Calculated properties

PET-OMat-S (machine-learned potential) run on HfGeSiN4 (I212121), Sb substituting for Si, 1 in 4 (remark: doubtful: it relaxed to a cell whose proportions differ from the given one's by over 8%) finished: energy of substitution = 5.22 eV
DFT-HSE06 run on orthorhombic Ga2AlSb3(100) (Cmc2_1), 6.5 Å film finished: ionization energy = 5.37 eV
DFT-HSE06 run on Be3Mn4Si3O12Se (P-43n) (remark: not the ground state) finished: bulk modulus K = 123 GPa
DFT-PBEsol run on orthorhombic Ra2AuO3(001) (Immm), 20.1 Å film (remark: doubtful) finished: γ_surf = 0.50 J/m2
r²SCAN+SOC run on Mo2GaC MAX phase, Zn dopant on a Ga site (ZnGa), 1 in 8 finished: DOS within ~0.4 eV of EF = 0.542 states/eV per atom
DFT-HSE06 run on A15 V3Sn (Pm-3n), Cr dopant on a Sn site (Cr(Sn)), 1 in 8 finished: DOS within ~0.4 eV of EF = 0.828 states/eV per atom
DFT-r2SCAN run on ScRh3B4 (P63/m), neutral B vacancy (8-fold site), 32-atom cell finished: average nearest-neighbor outward relaxation at the defect site = -0.115 Å, maximum change in position of a host atom = 0.115 Å
DFT-r2SCAN run on orthorhombic In3NP2 (Imm2) finished: a-axis lattice constant = 3.954 Å, b-axis length = 11.96 Å, c-axis lattice parameter = 5.557 Å, mass density = 5.316 g cm⁻³, mean nearest-neighbour (NN) spacing = 2.306 Å, shortest interatomic distance = 2.174 Å
DFT-PBEsol run on monoclinic Sr2RuCoO6 (C2/m), neutral Co-site vacancy (VCo), 40-atom cell (remark: doubtful: the cells may be in different spin or electronic states, so their differences needn't come from the stated change) finished: spin polarization near EF = 6.21 %, total spin magnetic moment of the cell = 4.108 μ_B, maximum site-projected spin moment = 1.031 μ_B
MACE-MPA-0 (machine-learned potential) run on tetragonal MnNiN2 (I-42d), Cu dopant on a Ni site (CuNi), 1 in 8 finished: energy of substitution = 0.47 eV
r²SCAN+rVV10 run on tetragonal IrNi3CuAl5 (P4mm), neutral antisite Al on the Ni sublattice (AlNi) (next to 8 Al), 40-atom cell finished: DOS within ~0.4 eV of EF = 0.269 states/eV per atom
PBEsol+DMFT run on tetragonal MoPd2 (I4/mmm) finished: largest persistent d-electron local moment in the paramagnet = 0.144 μ_B, instantaneous d-shell moment (maximum over sites) = 1.812 μ_B